Within r2SCAN meta-GGA, Na4Cl3Br (Pm-3m) is found to have a formation energy of -2.04 eV per atom.
Within PET-OMAD-S (machine-learned potential), tetragonal Ti$_4$C (I4$_1$/amd) is found to have a formation energy of -0.31 eV per atom.
Within HSE06 hybrid DFT, Pb2HfSe4 (I4/mmm) is found to have a formation energy of -0.74 eV per atom.
trigonal Ti$_3$S$_2$Se$_4$ (P$\bar{3}$m1) was studied in HSE06+D3(BJ), where its formation energy equals -1.38 eV per atom.
Within DFT-LDA, rhombohedral lithium zinc arsenide (LiZnAs) (R$\bar{3}$m) (remark: doubtful: it includes the strain energy of another functional's geometry) is found to have a formation energy of -0.34 eV per atom.
Within HSE06 hybrid DFT, Sc6PtAuIn4 (I4/mmm) is found to have a formation energy of -0.72 eV per atom.
rhombohedral InBiSe$_2$ (R3m) was studied in HSE06 hybrid DFT (remark: doubtful: it includes the strain energy of another functional's geometry), where its formation energy equals -0.37 eV per atom.
Within DFT (PBEsol), tetragonal Sc$_4$Hf$_2$AlInC$_2$ (I4/mmm) is found to have a formation energy of -0.65 eV per atom.
Cd2In2O5 (R3m) was studied in LAK (remark: doubtful: it includes the strain energy of another functional's geometry), where its formation energy equals -1.67 eV per atom.
triclinic Ag$_2$AlGaSSe$_3$ (P1) was studied in r2SCAN+D3(BJ)-ATM+SOC, where its formation energy equals -0.67 eV per atom.
K2AsF5 (I4mm) was studied in DFT-LDA, where its formation energy equals -2.67 eV per atom.
Within r2SCAN-L, monoclinic Ca$_6$Al$_2$C (C2/m) (remark: doubtful: it includes the strain energy of another functional's geometry) is found to have a formation energy of -0.06 eV per atom.
orthorhombic CdZn$_3$SeTe$_3$ (Amm2) was studied in r2SCAN+SOC, where its formation energy equals -0.61 eV per atom.
tetragonal CsRbHfCl$_4$Br$_2$ (I$\bar{4}$m2) was studied in DFT (PBEsol), where its formation energy equals -1.98 eV per atom.
Within SevenNet-l3i5 (machine-learned potential), monoclinic zirconium(IV) nitride (Zr$_3$N$_4$) (C2/m) is found to have a formation energy of -1.53 eV per atom.
Within r2SCAN+D3(BJ), ZnAlAsS (R3m) (remark: doubtful: it includes the strain energy of another functional's geometry) is found to have a formation energy of -0.82 eV per atom.
tetragonal CdPdAu$_6$ (I4/mmm) was studied in PET-OMat-S (machine-learned potential), where its formation energy equals -0.13 eV per atom.
Within HSE06 hybrid DFT, half-Heusler YPdSb is found to have a formation energy of -1.38 eV per atom.
Within DFT-LDA, orthorhombic TaMo$_5$ (Cmmm) (remark: doubtful: it includes the strain energy of another functional's geometry) is found to have a formation energy of -0.07 eV per atom.
Within DFT-LDA, orthorhombic BaAl$_2$S$_2$Se$_2$ (Cccm) is found to have a formation energy of -1.45 eV per atom.
tetragonal Rh$_2$ZnSi (P4/mmm) was studied in SCAN, where its formation energy equals -0.75 eV per atom.
tetragonal ZnLaRu$_2$Ge$_2$ (P4mm) was studied in HSE06 hybrid DFT, where its formation energy equals -0.57 eV per atom.
Within r2SCAN meta-GGA, monoclinic Ca$_4$Zn$_2$Ni$_3$Ru (Cm) is found to have a formation energy of -0.16 eV per atom.
Within HSE06 hybrid DFT, monoclinic Ba$_4$ClF$_7$ (Pm) is found to have a formation energy of -3.81 eV per atom.
tetragonal CrNi (P4/mmm) was studied in PET-OMat-S (machine-learned potential), where its formation energy equals 0.04 eV per atom.
Within r2SCAN meta-GGA, CsMg4PAs2 (P4/mmm) is found to have a formation energy of -0.83 eV per atom.
Within PBEsol+SOC, trigonal InGa$_2$Al$_3$As$_6$ (P3m1) is found to have a formation energy of -0.33 eV per atom.
Within r2SCAN meta-GGA, TiNb2Si2C5 (P3m1) is found to have a formation energy of -0.15 eV per atom.
tetragonal MgSc$_2$CSb (P4/mmm) was studied in SCAN (remark: doubtful: it includes the strain energy of another functional's geometry), where its formation energy equals -0.73 eV per atom.
Within r2SCAN meta-GGA, orthorhombic Ti$_2$NbSn (Ama2) is found to have a formation energy of -0.30 eV per atom.
Within DFT (PBEsol), K2NbRuO6 (Fm-3m) is found to have a formation energy of -1.94 eV per atom.
KAg2BiCl6 (R-3) was studied in MS2 (remark: doubtful: it includes the strain energy of another functional's geometry), where its formation energy equals -0.98 eV per atom.